Formula; Symmetry; Case; Functional; Result
In0.0625Ga0.9375P0.3125Sb0.6875–Hg0.1875Zn0.8125Se0.625Te0.375 heterointerface on InP(110); -; -; HSE06+SOC; theoretical first layer's gap 0.891 eV
SrAu2InGa; I-4m2; -; r2SCAN; "field gradient Vzz (Au) -10.3 ×10²¹ V/m²; field gradient's asymmetry (Au) 0.09"
MgNi2SbO6; R3, #146; -; HSE06; theoretical band gap 0.22 eV
NbP4O12; C2/c, #15; at T = 300 K; r2SCAN; frequency below which heat is carried (90%) 254 cm-1
LiF(001) with a Sn(100) overlayer; -; -; r2SCAN+rVV10; spacing 3.31 Å
Ca2RuAuN; P4/mmm, #123; 197Au nuclear gamma resonance (NGR) spectrum; r2SCAN; "quadrupole splitting (Au) 1.29 mm/s; field gradient Vzz (Au) 12.1 ×10²¹ V/m²; field gradient's asymmetry (Au) 0.00"
Sr3Co2O4Cl2; I4/mmm, #139; -; r2SCAN+U; "rms displacement at 298 K (Cl, c) 0.106 Å; rms displacement at 298 K (Cl, perpendicular to c) 0.105 Å"
MgSeO3·2H2O; P21/c, #14; at T = 300 K; r2SCAN; "median free path (heat carriers) 23 nm; median lifetime (heat carriers) 6.5 ps"